DFT results

CaSc2GaO [P4/mmm] / DFT (r2SCAN) / Re(ε) at 633 nm: 1.4 / Im(ε) at 633 nm: 24
HfCo4Ni [F-43m] / DFT (r2SCAN) / Re(ε) at 633 nm: -2.1 / Im(ε) at 633 nm: 24